Computed values

According to HSE06-D3(BJ)//r²SCAN+rVV10, the reaction Pd(CF3COO)* + Cl* → Pd vacancy + PdCl(CF3COO)(g) at a top Pd atom (originally bonded to 4 Cl) on α-PdCl2(110) (1.55 nm² cell) (remark: not checked against measurements) has an E_des of the etch product of 4.94 eV. According to binary-encounter-Bethe (BEB) theory on G0W0 levels//ωB97X-D3(BJ), gaseous BeI (name: beryllium monoiodide) (remark: not checked against measurements) has a total cross section for ionization by electron impact at 10 eV of 0.217 Å², a total cross section for ionization by electron impact at 12 eV of 1.12 Å², a total cross section for ionization by electron impact at 15 eV of 2.81 Å², a total cross section for ionization by electron impact at 20 eV of 4.85 Å², a total cross section for ionization by electron impact at 30 eV of 6.99 Å² and a total cross section for ionization by electron impact at 50 eV of 7.92 Å². According to CCSD(T)//ωB97X-D3(BJ), gaseous SiF4(NHMe2) (name: (dimethylamine)tetrafluorosilicon) (remark: not checked against measurements; the ion is at best metastable) has an anion VDE (anion is a weakly bound complex of fragments) of 2.57 eV. According to r2SCAN meta-GGA, Ti_Si at the CoSi2(111)/3C-SiC(111) coincidence interface with Si termination on both sides (substituting on the most compressed Si site, one solute atom per 1.10 nm², matched at 9:13 surface cells, rotated by 13.9°, SiC strained by 1.5% and 1.5%) (remark: not checked against measurements; an idealized interface, with no sites tried inside the SiC) has a solute segregation energy, referenced to a substitutional site in bulk CoSi2 (negative values favour segregation) of 0.41 eV. According to HSE06 ΔSCF on r²SCAN+rVV10 geometries, a surface Hf atom (bonded to 5 O, and to S of the adsorbate; 1.7 Å below the adsorbate-free surface's top heavy atom) beside reacted H2S (split into SH (on Hf) and H (on O)) on pristine surface of amorphous HfO2 (coverage 0.84 per nm²) (remark: its lab check passed, but had no case like this; one small patch, and a learned potential made the glass; its calibration, in a metal, may not carry over; other products may be lower; less sure for a transition metal in a compound) has a BE(Hf 4f7/2) relative to E_vac of the surface prior to adsorption (single-line experimental calibration) of 21.78 eV. According to r²SCAN+rVV10, the reaction Ge-O-H* + GaMe3 → Ge-O-GaMe2* + CH4 (next cycle's ligand exchange; following O-H* + GeCl4 → O-GeCl3* + HCl and then O-GeCl3* + H2O → O-GeCl2(OH)* + HCl and then O-GeCl2(OH)* + H2O → O-GeCl(OH)2* + HCl and then O-GeCl(OH)2* + H2O → O-Ge(OH)3* + HCl; the grafted Ge is bonded to one O of the surface) on (101) surface of α-cristobalite SiO2 with 4.9 Q³ silanols per nm² (1.63 nm² cell) has a ZPE contribution to E_a (from the adsorbed state) of -0.10 eV, a vibrational zero-point contribution to the saddle-point energy relative to the reactants at infinite separation of -0.03 eV, a ZPE(adsorbed pre-reaction complex) − ZPE(separated reactants) of 0.07 eV and a ZPE(separated products) − ZPE(separated reactants) of 0.04 eV. At the r²SCAN + T-matrix and Boltzmann transport level, Ag on Zn's site in wurtzite ZnO (P63mc) (charge -1, no free-carrier scattering, averaged over directions) (remark: this method missed its lab check on dopants that give free carriers; the defect's scattering is probably a little low; rough, as an atom is too loosely held to be harmonic) shows a phononic thermal conductivity at room temperature with 1 × 10¹⁷ defects per cubic centimeter of 48.0 W/mK, a lattice thermal conductivity at room temperature for a defect concentration of 1 × 10¹⁸ cm⁻³ of 47.3 W/mK, a phonon thermal conductivity at room temperature and a defect density of 1 × 10¹⁹ cm⁻³ of 42.5 W/mK, a lattice heat conductivity for 1 × 10²⁰ defects per cubic centimetre at room temperature of 26.8 W/mK and a lattice thermal conductivity κ_L (300 K, 1e21 defects/cm³) of 9.70 W/mK. According to r2SCAN meta-GGA, a B-for-Se substitution in ZnSe (remark: the spin is unsure) has an unpaired-spin count for q = +3 of 0.0. According to ωB97M-V//r²SCAN+rVV10, the reaction Si2Cl6 → SiCl3* + SiCl3* (dissociative adsorption; SiCl3 = trichlorosilyl) on clean TiO2(110) surface of rutile (1.15 nm² cell) (remark: not checked against measurements; sensitive to the slab's thickness) has an E(product) − E(separated reactants) of -2.05 eV. According to r²SCAN on r²SCAN+rVV10 geometries, the reaction Si-O + H2 → Si-H + H-O of one molecule with one Si-O bond in MgSiO3 with an amorphous structure (at one 1.73 Å bond picked as typical, with the attacked Si bonded to 4 O, and the leaving O to 2 Si and 1 Mg at angles of 94° and 158° to the bond) (remark: not checked against measurements; a learned potential made the glass; the search is unsure in glasses with a metal) has a reactant complex energy with respect to the isolated molecule and the empty glass of 1.14 eV. At the r²SCAN ΔSCF on r²SCAN+rVV10 geometries level, a C atom (in a molecule with no bond to the surface; bonded to H, 2 C and Pt; one of 4 alike) of intact adsorbed Pt(MeCp)Me3 on amorphous Al2O3 with a surface OH density of 7.2 nm⁻² (coverage 0.90 per nm²) (remark: not checked against measurements; one small patch, and a learned potential made the glass; the surface is metastable, as it has a lower form) shows a core-level C 1s binding-energy shift (relative to C bonded to H, 2 C and Pt in gaseous Pt(MeCp)Me3, a mean over 4 such atoms) of -0.78 eV, an initial-state part of the C 1s shift (relative to C bonded to H, 2 C and Pt in gaseous Pt(MeCp)Me3, a mean over 4 such atoms) of -0.06 eV and a final-state (screening) part of the C 1s shift (relative to C bonded to H, 2 C and Pt in gaseous Pt(MeCp)Me3, a mean over 4 such atoms) of -0.72 eV. According to r2SCAN meta-GGA, polar orthorhombic (Pca21) ZrO2 with N on 3.12% of the anion sites and Cl on 3.12% of the anion sites (stress-free, Zr32O60N2Cl2 cell, single domain, axis 1 the long one and 3 along the polarization as counted from fluorite) (remark: not checked against measurements) has a piezoelectric stress coefficient e33 of -1.44 C/m², a piezoelectric stress coefficient e31 of -2.08 C/m², a piezoelectric stress coefficient e32 of -2.00 C/m², a piezoelectric stress coefficient e15 of -0.37 C/m² and a piezoelectric stress coefficient e24 of 0.63 C/m².